r²SCAN predicts that the 11 O atoms (those within 4 Å of the defect) at an O vacancy (charge +2; the missing O was bonded to 3 In and 1 Zn; nearest metals In at 2.4 Å, In at 2.5 Å, Zn at 2.7 Å, In at 2.9 Å and Zn at 3.1 Å) in amorphous phase of In-Ga-Zn-O with 5:1:6 cation stoichiometry (remark: not checked against measurements; a learned potential made the glass; without the cell's charged background, about 0.2 eV higher per unit of positive charge) has a mean O 1s binding energy shift in the initial-state approximation, relative to the same atoms without the defect of 0.22 eV.
r2SCAN-D4//ωB97X-D3(BJ) gives PtO(OH) → PtO + OH (gas phase) (remark: not checked against measurements) a bond dissociation energy D_0 of 3.53 eV.
ωB97M-V/SMD//B3LYP-D4 with no outer waters gives aqueous [Zn(C5H5N)(H2O)5]²⁺ (octahedral, singlet, ligand bound by 1 ring N; ligand, in any protonation state: pyridine) an IAO charge on Zn of 1.56 e, an intrinsic atomic orbital charge on the pyridine ligand of 0.10 e, an average net charge per water ligand from IAO population analysis of 0.07 e and a highest IAO charge on any H atom of 0.434 e.
rev-vdW-DF2 gives the reaction cyclo[C(CHC)CHCHCHCHCH]* → cyclo[C(CHC)CHCCHCHCH]* + H* on Ru(0001) (remark: this method missed its lab check) an energy barrier for the surface reaction from the adsorbed initial state of 0.85 eV.
HSE06 on r2SCAN+rVV10 geometries gives B-doped rocksalt AlN with 12.5% of the cation sites substituted (zero stress, one Al42B6N48 special quasirandom structure (SQS)) (remark: the same calculation in r2SCAN+rVV10 missed its lab check) an energy relative to the wurtzite phase of 399.0 meV per formula unit.
r2SCAN+rVV10 predicts that the reaction Cu* + SiCl4(g) → [1 Si in Cu's place, with 2 Cl adsorbed]* + CuCl2(g) at a top Cu atom (originally bonded to 3 O) on bare CuO(111) (1.39 nm² cell) (remark: not checked against measurements; another spin state is close in energy; electrons also move or pair; its electronic state is in doubt; r2SCAN+rVV10 distorts this crystal's cell) has a conversion reaction energy of -2.12 eV.
binary-encounter-Bethe (BEB) theory on Hartree-Fock orbitals with an ωB97M-V threshold gives gaseous InMe2(NH3) (name: amminedimethylindium) (remark: not checked against measurements) a total cross section for ionization by electron impact at 50 eV of 13.5 Å², a total cross section for ionization by electron impact at 70 eV of 14.1 Å², a total cross section for ionization by electron impact at 100 eV of 13.6 Å², a total cross section for ionization by electron impact at 200 eV of 10.8 Å², a total cross section for ionization by electron impact at 500 eV of 6.44 Å² and a total cross section for ionization by electron impact at 1000 eV of 3.94 Å².
ωB97M-V//r2SCAN+rVV10 predicts that the reaction In-O-H* + HfCl4 → In-O-HfCl3* + HCl (next cycle's ligand exchange; following O-H* + InMe3 → O-InMe2* + CH4 and then O-InMe2* + H2O → O-InMe(OH)* + CH4 and then O-InMe(OH)* + H2O → O-In(OH)2* + CH4; the grafted In is bonded to one O and one OH of the surface) on α-cristobalite SiO2(101) with 4.9 single Si-OH groups per nm² (in-plane supercell area 1.63 nm²) (remark: r2SCAN+rVV10 missed its lab check on barriers) has an energy barrier measured from the adsorbed state of 1.31 eV, a transition state energy with respect to the isolated reactants of -0.91 eV, an activation energy of the reverse reaction starting from the adsorbed products of 0.03 eV and an overall barrier height, largest energy difference between any state and a later, higher one, counting desorption of 1.63 eV.